Simulation summary

formula & space group & functional & result \\
\hline
ScPd5Zn2 & I4/mmm & DFT-r2SCAN & minimum Pd–Zn interatomic distance 2.59 Å; Pd–Pd nearest-neighbor distance 2.83 Å; minimum Sc–Pd interatomic distance 2.83 Å \\
Mg8In3 & P-1 & DFT-r2SCAN & minimum Mg–In interatomic distance 2.89 Å \\
C10H7Br2NO2 & P-1 & r2SCAN+rVV10 & minimum H–N interatomic distance 1.02 Å; minimum C–H interatomic distance 1.08 Å; minimum C–O interatomic distance 1.23 Å; minimum C–N interatomic distance 1.35 Å; C–C nearest-neighbor distance 1.38 Å; minimum C–Br interatomic distance 1.89 Å \\
Li2AgZnF8 & Cmmm & DFT-r2SCAN & minimum Zn–F interatomic distance 1.89 Å; minimum Ag–F interatomic distance 1.93 Å; minimum Li–F interatomic distance 1.93 Å \\
ZrTi2W & P4/mmm & DFT-r2SCAN & minimum Ti–W interatomic distance 2.71 Å; minimum Zr–Ti interatomic distance 3.04 Å \\
AgSi2Sr2 & C2/m & DFT-r2SCAN & Si–Si nearest-neighbor distance 2.32 Å; minimum Ag–Si interatomic distance 2.62 Å; minimum Sr–Si interatomic distance 3.21 Å; minimum Sr–Ag interatomic distance 3.26 Å \\
C22H44N2O4 & P-1 & r2SCAN+rVV10 & minimum H–N interatomic distance 1.02 Å; minimum C–H interatomic distance 1.09 Å; minimum C–O interatomic distance 1.23 Å \\
Au2CaSc2 & P4/mbm & DFT-r2SCAN & minimum Sc–Au interatomic distance 2.91 Å; minimum Ca–Au interatomic distance 3.11 Å \\
GeLa2Ru2Si & P4mm & DFT-r2SCAN & minimum Ru–Si interatomic distance 2.43 Å; minimum Ru–Ge interatomic distance 2.51 Å; minimum La–Ru interatomic distance 3.07 Å \\
Au2Mg9Sr & I41/amd & DFT-r2SCAN & minimum Mg–Au interatomic distance 2.85 Å; Mg–Mg nearest-neighbor distance 2.94 Å; minimum Sr–Mg interatomic distance 3.71 Å \\
Mn2Pd8Te & Immm & DFT-r2SCAN & minimum Pd–Te interatomic distance 2.54 Å; minimum Mn–Pd interatomic distance 2.69 Å; Pd–Pd nearest-neighbor distance 2.71 Å \\
Cl6CsKNp & P-31c & r2SCAN+U & minimum Np–Cl interatomic distance 2.62 Å; minimum K–Cl interatomic distance 3.22 Å; minimum Cs–Cl interatomic distance 3.50 Å \\
AlBr4HgK & Imma & r2SCAN+rVV10 & minimum Al–Br interatomic distance 2.29 Å; minimum K–Br interatomic distance 3.28 Å; minimum Hg–Br interatomic distance 3.51 Å \\
O6RhRuYb2 & C2/m & DFT-r2SCAN & minimum Ru–O interatomic distance 1.98 Å; minimum Rh–O interatomic distance 2.02 Å; minimum Yb–O interatomic distance 2.22 Å \\
C33H33Fe3MoO3P3 & R3 & r2SCAN+rVV10 & minimum H–C interatomic distance 1.08 Å; minimum C–O interatomic distance 1.16 Å; C–C nearest-neighbor distance 1.42 Å; minimum H–P interatomic distance 1.42 Å; minimum Mo–C interatomic distance 1.97 Å; minimum Fe–C interatomic distance 2.02 Å \\
In2Pt3Sn & Cmcm & DFT-r2SCAN & minimum Pt–Sn interatomic distance 2.71 Å; minimum Pt–In interatomic distance 2.76 Å \\
BiBeF5 & C2/c & DFT-r2SCAN & minimum Be–F interatomic distance 1.55 Å; minimum Bi–F interatomic distance 2.26 Å \\
MnRuRhAl & F-43m & DFT-r2SCAN & minimum Mn–Rh interatomic distance 2.59 Å; minimum Mn–Ru interatomic distance 2.59 Å; minimum Ru–Al interatomic distance 2.59 Å \\
Cl6MgNaY & P-31c & r2SCAN+rVV10 & minimum Mg–Cl interatomic distance 2.50 Å; minimum Y–Cl interatomic distance 2.64 Å; minimum Na–Cl interatomic distance 2.80 Å \\
Ba2Cr7Ga2O22Sn2Zn2 & P-3m1 & r2SCAN+U & minimum Ga–O interatomic distance 1.83 Å; minimum Cr–O interatomic distance 1.95 Å; minimum Zn–O interatomic distance 1.96 Å; minimum Sn–O interatomic distance 2.07 Å; minimum Ba–O interatomic distance 2.90 Å \\
AgCuIrO4 & Imma & r2SCAN+U & minimum Cu–O interatomic distance 1.97 Å; minimum Ir–O interatomic distance 1.97 Å; minimum Ag–O interatomic distance 2.23 Å \\
Ca2CeSe6Tl3 & C2/m & r2SCAN+rVV10 & minimum Ce–Se interatomic distance 2.85 Å; minimum Ca–Se interatomic distance 2.95 Å; minimum Tl–Se interatomic distance 3.19 Å \\
ZrCu4ZnAl2 & R-3m & DFT-r2SCAN & minimum Cu–Zn interatomic distance 2.43 Å; minimum Cu–Al interatomic distance 2.46 Å; minimum Zr–Cu interatomic distance 2.75 Å \\
Cu4Ga2Sr3 & C2/m & DFT-r2SCAN & minimum Cu–Ga interatomic distance 2.46 Å; minimum Sr–Cu interatomic distance 3.00 Å \\
NaMgUBr6 & P-31c & r2SCAN+U & minimum Mg–Br interatomic distance 2.70 Å; minimum U–Br interatomic distance 2.93 Å; minimum Na–Br interatomic distance 3.03 Å \\
Al4MgPd3Y2 & P-4m2 & DFT-r2SCAN & minimum Pd–Al interatomic distance 2.45 Å; minimum Mg–Al interatomic distance 2.67 Å; minimum Y–Pd interatomic distance 3.15 Å \\
Rh4Y11Zn9 & Cmmm & DFT-r2SCAN & minimum Rh–Zn interatomic distance 2.70 Å; minimum Y–Rh interatomic distance 2.82 Å; Zn–Zn nearest-neighbor distance 2.91 Å; minimum Y–Zn interatomic distance 3.02 Å \\
Cs2CaYbBi2 & P-4m2 & r2SCAN+rVV10 & minimum Ca–Bi interatomic distance 3.21 Å; minimum Yb–Bi interatomic distance 3.21 Å; minimum Cs–Bi interatomic distance 3.96 Å \\
Co7La12Zr & R-3 & DFT-r2SCAN & minimum Zr–Co interatomic distance 2.56 Å; minimum La–Co interatomic distance 2.65 Å \\
Ba2NdO6Sb & Fm-3m & DFT-r2SCAN & minimum Sb–O interatomic distance 1.99 Å; minimum Nd–O interatomic distance 2.31 Å; minimum Ba–O interatomic distance 3.04 Å \\
Al4NdNi & Cmcm & DFT-r2SCAN & minimum Ni–Al interatomic distance 2.29 Å; Al–Al nearest-neighbor distance 2.59 Å; minimum Nd–Al interatomic distance 3.05 Å \\
KNiPaS4 & P-1 & DFT-r2SCAN & minimum Ni–S interatomic distance 2.22 Å; minimum Pa–S interatomic distance 2.60 Å; minimum K–S interatomic distance 3.09 Å \\